First-principles data

Crystal	Space group	Method	Remark	Energy relative to the composition-weighted average of ZrRuO$_{4}$ and ZrTaO$_{4}$ in their I41md forms [meV per atom]
O$_{8}$RuTaZr$_{2}$	No. 44	PBEsol	doubtful: the cell and its end members may not have kept one structure	-91.38